{"formula": "rhenium (Re)", "sg": "P6₃/mmc, #194", "case": "substitutional iron dopant (FeRe)", "xc": "optB86b-vdW on r2SCAN geometries", "remark": "not checked against measurements", "E_sol(Fe) vs. bulk Fe [eV]": 0.22}
{"formula": "NbAl3", "sg": "I4/mmm", "case": "Fe on Nb's site, rich limits set by the pure elements or spontaneous vacancies, ignoring other compounds", "xc": "PBEsol on r2SCAN geometries", "remark": "not checked against measurements", "solution energy of Fe under Nb-rich conditions, relative to bulk Fe [eV]": 1.46, "solution energy of Fe under Al-rich conditions, relative to bulk Fe [eV]": -0.24}
{"formula": "AlTi₂C", "sg": "P6₃/mmc, #194", "case": "germanium atom occupying a titanium lattice site (GeTi)", "xc": "PBEsol on r2SCAN geometries", "remark": "not checked against measurements", "solution energy of Ge relative to bulk Ge and bulk Ti [eV]": 3.54}
{"formula": "GeO₂ glass", "case": "one triplet O2 molecule, at one cell's lowest site, centred 3.22 Å from the nearest atom of the undisturbed glass, closest contact O to O 3.14 Å", "xc": "rev-vdW-DF2 on r2SCAN+rVV10 geometries", "remark": "not checked against measurements; a learned potential made the glass; the search can miss sites where the gas takes an electron or reacts", "solution energy (relative to the free gas, negative if bound) [eV]": -0.24}
{"formula": "zirconium disilicide (ZrSi₂)", "sg": "Cmcm, #63", "case": "F bound to the Zr vacancy, F next to 1 Si, host Si displaced off the lattice sites, including the vacancy's formation, F taken from F2 gas, removed Zr referred to the pure element", "xc": "r2SCAN+rVV10 on rescaled r2SCAN geometries", "remark": "not checked against measurements", "solution energy E_sol excluding zero-point energy [eV]": 1.46, "dissolution energy with r2SCAN zero-point correction [eV]": 1.49}
{"formula": "Nb2N", "sg": "P-31m", "case": "Cl trapped at a vacancy of Nb, Cl next to 5 Nb and 4 N, including the vacancy's formation, Cl taken from Cl2 gas, removed Nb referred to the pure element", "xc": "r2SCAN meta-GGA", "remark": "not checked against measurements", "solution energy E_sol excluding zero-point energy [eV]": 2.80, "heat of solution with zero-point correction [eV]": 2.83}
{"formula": "Mo interstitial in a-Hf₂Si₂O₅N₂", "case": "charge +1, Fermi level at mid-gap, mean over cells' lowest sites", "xc": "DD-PBE0 on r2SCAN geometries", "remark": "not checked against measurements; a learned potential made the glass", "insertion energy relative to an isolated Mo atom [eV]": -2.66}
{"formula": "an extra Al atom in amorphous As2Se3", "case": "charge +3, Fermi level at mid-gap, mean over cells' lowest sites", "xc": "r2SCAN+rVV10 on r2SCAN geometries", "remark": "not checked against measurements; a learned potential made the glass; the guest binds to a flaw of the glass in some cells", "solution energy with bulk aluminum as the reference state [eV]": -0.22, "insertion energy relative to an isolated Al atom [eV]": -3.96}
{"formula": "vanadium aluminum carbide (V₂AlC)", "sg": "P6₃/mmc, #194", "case": "O bound to the C vacancy, O next to 6 V, including the vacancy's formation, O taken from O2 gas, removed C referred to the pure element", "xc": "r2SCAN+rVV10 on rescaled r2SCAN geometries", "remark": "not checked against measurements", "solution energy E_sol excluding zero-point energy [eV]": -2.08, "dissolution energy with r2SCAN zero-point correction [eV]": -2.05}
{"formula": "x = 1.75 composition of a-SiOₓ modeled by Si₄₀O₇₀", "case": "one NH3 molecule, at one cell's lowest site, centred 2.49 Å from the nearest atom of the undisturbed glass, closest contact H to O 2.21 Å", "xc": "rev-vdW-DF2 on r2SCAN+rVV10 geometries", "remark": "not checked against measurements; the glass is a bond-switching model", "solution energy (relative to the free gas, negative if bound) [eV]": -0.61}
{"formula": "dimolybdenum nitride (Mo₂N)", "sg": "I4₁/amd, #141", "case": "germanium atom occupying a molybdenum lattice site (GeMo)", "xc": "optB86b-vdW on r2SCAN geometries", "remark": "not checked against measurements; the host's order may not be its lowest; the perfect host can distort, which makes this less sure; may not be converged with the cell's size", "solution energy of Ge relative to bulk Ge and bulk Mo [eV]": 1.30}
{"formula": "LaAlO₃ glass", "case": "one Kr atom, at one cell's lowest site, centred 1.92 Å from the nearest atom of the undisturbed glass, closest contact Kr to O 2.87 Å", "xc": "r2SCAN+rVV10", "remark": "not checked against measurements; a learned potential made the glass; bonds of the glass change", "solution energy (relative to the free gas, negative if bound) [eV]": 1.03, "ΔZPE of dissolution [eV]": 0.02}